Computed values

With MACE-MPA-0+D3(BJ) (machine-learned potential), we obtain for cadmium metastannate (CdSnO₃) (R32) a lowest optical phonon at the zone centre (negative if imaginary) of 80.17 cm⁻¹.
Calculations on Au1 Hf2 (I4/mmm) with r2SCAN meta-GGA yield a lowest optical phonon at the zone centre (negative if imaginary) of 80.74 cm⁻¹.
Calculations on A15 Ti₃Ir (uniaxial [111] strain of -2.4%, laterally clamped) with GGA-PBE yield a lowest optical phonon at the zone centre (negative if imaginary) of 119.5 cm⁻¹.
Calculations on Cd1 Li2 Pb1 (Fm3̄m) with r2SCAN meta-GGA yield a lowest optical phonon at the zone centre (negative if imaginary) of 67.59 cm⁻¹.
Calculations on Pb1 S5 Sn4 (I4/mmm) with PET-MAD-S 1.6 (machine-learned potential) yield a lowest optical phonon at the zone centre (negative if imaginary) of -99.76 cm⁻¹.
Calculations on Nb1 O8 Si2 Zr1 (I4̄m2) with SevenNet-0 (machine-learned potential) yield a lowest optical phonon at the zone centre (negative if imaginary) of 125.7 cm⁻¹.
With PBE+D3(BJ), we obtain for NaGaSeTe (R3m) a lowest optical phonon at the zone centre (negative if imaginary) of -52.41 cm⁻¹.
With GGA-PBEsol, we obtain for C1 Ge1 O4 (F4̄3m) a lowest optical phonon at the zone centre (negative if imaginary) of -251.2 cm⁻¹, a mean electronic relative permittivity of 2.591, a long-wavelength refractive index (mean over directions) of 1.610 and a birefringence (extraordinary less ordinary index) of 0.000.
Calculations on Nb1 S4 W1 (P6̄m2) ((0001) biaxial strain, ε = +4.5%) with GFN1-xTB (tight binding) yield a lowest optical phonon at the zone centre (negative if imaginary) of 11.99 cm⁻¹.
With PET-OMAD-S (machine-learned potential), we obtain for ordered W₀.₅Mo₀.₅S₃ (Cmmm) a lowest optical phonon at the zone centre (negative if imaginary) of -132.3 cm⁻¹.
Calculations on RuAl2 (I4/mmm) (+2% uniaxial strain along [100]) with GGA-PBEsol yield a lowest optical phonon at the zone centre (negative if imaginary) of 249.7 cm⁻¹.
With GGA-PBEsol, we obtain for C1 Mo1 Nb1 Si1 (Pmm2) a lowest optical phonon at the zone centre (negative if imaginary) of 114.0 cm⁻¹.
Calculations on Au3Zn (R-3m) with GGA-PBEsol yield a lowest optical phonon at the zone centre (negative if imaginary) of 46.37 cm⁻¹.
Calculations on Al1 Ga1 In1 N3 (P6₃mc) with PET-OMat-S (machine-learned potential) yield a lowest optical phonon at the zone centre (negative if imaginary) of 58.18 cm⁻¹.
Calculations on Al1 Cu2 Ga1 O4 (P3̄m1) ((0001) biaxial strain, ε = +2.4%) with GGA-PBEsol yield a lowest optical phonon at the zone centre (negative if imaginary) of 61.88 cm⁻¹ and a mean electronic relative permittivity of 5.650.
With SevenNet-0 (machine-learned potential), we obtain for Ge2SSe3 (C2) a lowest optical phonon at the zone centre (negative if imaginary) of 47.40 cm⁻¹.
Calculations on fluorite zirconia with GGA-PBE yield a lowest optical phonon at the zone centre (negative if imaginary) of 226.8 cm⁻¹.
With MACE-MPA-0 (machine-learned potential), we obtain for Co1 Fe2 Ru1 (P4/mmm) a lowest optical phonon at the zone centre (negative if imaginary) of 140.3 cm⁻¹.
Calculations on ReO3-type tungsten trioxide (ε_[110] = -1.5%, uniaxial) with GGA-PBE yield a lowest optical phonon at the zone centre (negative if imaginary) of -293.8 cm⁻¹.
With SevenNet-0 (machine-learned potential), we obtain for Cu3 Ni3 Sn2 (Pmm2) a lowest optical phonon at the zone centre (negative if imaginary) of 77.99 cm⁻¹.
With GGA-PBE, we obtain for ordered W₀.₅Mo₀.₅O₃ (P4mm) (remark: doubtful) a lowest optical phonon at the zone centre (negative if imaginary) of -364.8 cm⁻¹.
Calculations on C2 Hf1 Si1 (P6₃mc) with SevenNet-l3i5 (machine-learned potential) yield a lowest optical phonon at the zone centre (negative if imaginary) of 48.47 cm⁻¹.
With GFN1-xTB (tight binding), we obtain for platinum disulfide (PtS₂) (P3̄m1) (+2% biaxial (0001) strain at constant perpendicular cell length) a lowest optical phonon at the zone centre (negative if imaginary) of -94.98 cm⁻¹.
Calculations on Cd1 Hg1 S1 Te1 (R3m) with PET-OMat-S (machine-learned potential) yield a lowest optical phonon at the zone centre (negative if imaginary) of 16.08 cm⁻¹.
Calculations on lonsdaleite germanium with GGA-PBEsol yield a lowest optical phonon at the zone centre (negative if imaginary) of 59.58 cm⁻¹.
Calculations on Li6 O4 Zn1 (P4₂/nmc) (+1.5% biaxial (001) strain at constant perpendicular cell length) with GGA-PBE yield a lowest optical phonon at the zone centre (negative if imaginary) of 132.3 cm⁻¹.
With DFT-LDA, we obtain for AlBSb2 (R3m) a lowest optical phonon at the zone centre (negative if imaginary) of 58.50 cm⁻¹.
With PBE+U, we obtain for Hg1 S1 Se1 Zn1 (P3m1) a lowest optical phonon at the zone centre (negative if imaginary) of 32.09 cm⁻¹.
Calculations on Pb1 Si9 (I4̄) with GGA-PBE yield a lowest optical phonon at the zone centre (negative if imaginary) of 96.93 cm⁻¹.
Calculations on Mo1 Rh1 (R3̄m) ((0001) biaxial strain, ε = -1%) with PET-OMAD-S (machine-learned potential) yield a lowest optical phonon at the zone centre (negative if imaginary) of 122.9 cm⁻¹.
Calculations on Al8 In2 P5 Sb5 (Cm) with PET-OMAD-S (machine-learned potential) yield a lowest optical phonon at the zone centre (negative if imaginary) of 35.31 cm⁻¹.
Calculations on ordered Ta₀.₅Nb₀.₅P (Cm) with MACE-MPA-0 (machine-learned potential) yield a lowest optical phonon at the zone centre (negative if imaginary) of 87.32 cm⁻¹.